Calculated properties

According to PBE0-D3(BJ), the gas-phase reaction BMe3(NCMe) → BMe3 + MeCN (NCMe: acetonitrile) (remark: this method missed its lab check) has a bond dissociation enthalpy at 298 K of 24.9 kJ mol⁻¹ and an entropy of reaction at 298 K and 1 bar of 170 J/(mol K).